According to r²SCAN with HSE06 band edges, the nickel interstitial (Niᵢ) in monoclinic Ga₂O₃ (in the growth that favours it most, with chemical potentials relative to the elements of 0 eV for Ni) (remark: a lower state may be missing; an unsure finite-size correction; not checked against measurements) has a charge-state +4 formation energy (E_F at the VB maximum) of -4.29 eV and a charge-state +3 formation energy (E_F at the VB maximum) of -3.50 eV. At the r²SCAN+rVV10 with HSE06 band edges level, carbon incorporated on the selenium sublattice (C_Se) in As₂Se₃ (C2/m, #12) (on the 4i site with 3 As neighbours at a mean 2.64 Å, in the growth that favours it most, with chemical potentials relative to the elements of 0 eV for C and -0.2 eV for Se) (remark: a lower state may be missing; not checked against measurements) shows a charge-state -2 formation energy (E_F at the VB maximum) of 4.23 eV and a formation energy with the Fermi level at midgap of 3.17 eV. According to r²SCAN with HSE06 band edges, the chlorine interstitial (Clᵢ) in tetragonal BaO₃Ti (in the growth that favours it most, with chemical potentials relative to the elements of -1.52 eV for Cl) (remark: the perfect host is probably unstable at 0 K; a lower state may be missing; the guest may have taken a host atom's site; not checked against measurements) has a charge-state +1 formation energy (E_F at the VB maximum) of 3.48 eV, a charge-state -1 formation energy (E_F at the VB maximum) of 8.15 eV and a formation energy with the Fermi level at midgap of 5.13 eV. At the r²SCAN with HSE06 band edges level, the hydrogen interstitial (Hᵢ) in HfO₄Zr (P1̄, #2) (an ordered alloy, in the growth that favours it most, with chemical potentials relative to the elements of -0.71 eV for H) (remark: a lower state may be missing; not checked against measurements) shows a charge-state +1 formation energy (E_F at the VB maximum) of -1.90 eV, a charge-state -1 formation energy (E_F at the VB maximum) of 5.90 eV and a formation energy with the Fermi level at midgap of 0.79 eV. At the r²SCAN with HSE06 band edges level, sodium incorporated on the carbon sublattice (Na_C) in 4H-CSi (on the 2b site with 4 Si neighbours at a mean 1.88 Å, in the growth that favours it most, with chemical potentials relative to the elements of -0.14 eV for Na and -0.59 eV for C) (remark: not converged with the cell's size; not checked against measurements) shows a charge-state +2 formation energy (E_F at the VB maximum) of 5.38 eV, a charge-state -1 formation energy (E_F at the VB maximum) of 11.87 eV and a charge-state -2 formation energy (E_F at the VB maximum) of 15.30 eV. At the r²SCAN with HSE06 band edges level, Ta on Y's site in YAG (Y3Al5O12) (Ia-3d) (in the growth that favours it most, with chemical potentials relative to the elements of 0 eV for Ta and -3.3 eV for Y) (remark: not checked against measurements) shows a charge-state +2 formation energy (E_F at the VB maximum) of -6.33 eV, a charge-state +1 formation energy (E_F at the VB maximum) of -2.76 eV, a charge-state 0 formation energy (E_F at the VB maximum) of 2.22 eV, a charge-state -1 formation energy (E_F at the VB maximum) of 8.30 eV and a formation energy with the Fermi level at midgap of -0.07 eV. At the r²SCAN with HSE06 band edges level, interstitial Co in monoclinic ZrO2 (P21/c) (in the growth that favours it most, with chemical potentials relative to the elements of 0 eV for Co) (remark: a lower state may be missing; an unsure finite-size correction; not checked against measurements) shows a charge-state +4 formation energy (E_F at the VB maximum) of -5.46 eV. According to DFT-HSE06, the tungsten interstitial (Wᵢ) in HfO₂ (Pca2₁, #29) (with the pure elements as reservoirs) (remark: a lower state may be missing; a hybrid suits this metal reservoir poorly; not checked against measurements) has a charge-state +1 formation energy (E_F at the VB maximum) of 4.17 eV and a charge-state 0 formation energy (E_F at the VB maximum) of 8.61 eV. At the r²SCAN with HSE06 band edges level, the molybdenum interstitial (Moᵢ) in SeZn (in the growth that favours it most, with chemical potentials relative to the elements of 0 eV for Mo) (remark: a lower state may be missing; an unsure finite-size correction; not checked against measurements) shows a charge-state +3 formation energy (E_F at the VB maximum) of 0.85 eV. According to r²SCAN+rVV10 with HSE06 band edges + a hydrogenic model with r²SCAN's band mass, chlorine incorporated on the sulfur sublattice (Cl_S) in Ge₄SSe₃ (P1̄, #2) (an ordered alloy, in the growth that favours it most, with chemical potentials relative to the elements of -1.44 eV for Cl and -0.6 eV for S) (remark: not checked against measurements) has a charge-state 0 formation energy (E_F at the VB maximum) of 1.56 eV. According to r²SCAN with HSE06 band edges, the zinc interstitial (Znᵢ) in Al₇GaN₈ (Cm, #8) (an ordered alloy, in the growth that favours it most, with chemical potentials relative to the elements of 0 eV for Zn) (remark: a lower state may be missing; not checked against measurements) has a charge-state +2 formation energy (E_F at the VB maximum) of 0.54 eV, a charge-state +1 formation energy (E_F at the VB maximum) of 4.56 eV, a charge-state 0 formation energy (E_F at the VB maximum) of 8.12 eV, a charge-state -1 formation energy (E_F at the VB maximum) of 13.58 eV, a charge-state -2 formation energy (E_F at the VB maximum) of 18.43 eV and a formation energy with the Fermi level at midgap of 5.77 eV. According to r²SCAN with HSE06 band edges + a hydrogenic model with r²SCAN's band mass, the aluminum interstitial (Alᵢ) in zinc-blende AsB (in the growth that favours it most, with chemical potentials relative to the elements of -1.25 eV for Al) (remark: a lower state may be missing; not checked against measurements) has a charge-state 0 formation energy (E_F at the VB maximum) of 8.76 eV. According to r²SCAN+rVV10 with HSE06 band edges, Ga on W's site in 2H-WS2 (P63/mmc) (in the growth that favours it most, with chemical potentials relative to the elements of -2.04 eV for Ga and -2.74 eV for W) (remark: a lower state may be missing; not checked against measurements) has a charge-state 0 formation energy (E_F at the VB maximum) of 3.92 eV, a charge-state -1 formation energy (E_F at the VB maximum) of 4.43 eV and a formation energy with the Fermi level at midgap of 3.64 eV. According to r²SCAN with HSE06 band edges, the zinc interstitial (Znᵢ) in GaP (in the growth that favours it most, with chemical potentials relative to the elements of 0 eV for Zn) (remark: a lower state may be missing; the defect may not keep this charge in a larger cell; not checked against measurements) has a charge-state -1 formation energy (E_F at the VB maximum) of 5.89 eV. At the r²SCAN with HSE06 band edges level, the titanium interstitial (Tiᵢ) in cuprite Cu₂O (in the growth that favours it most, with chemical potentials relative to the elements of -6.86 eV for Ti) (remark: a lower state may be missing; an unsure finite-size correction; not checked against measurements) shows a charge-state +3 formation energy (E_F at the VB maximum) of 5.02 eV. According to DFT-HSE06, Ir on Ti's site in anatase TiO2 (I41/amd) (with the pure elements as reservoirs) (remark: a hybrid suits this metal reservoir poorly; not checked against measurements) has a charge-state 0 formation energy (E_F at the VB maximum) of 8.61 eV and a charge-state -1 formation energy (E_F at the VB maximum) of 11.39 eV.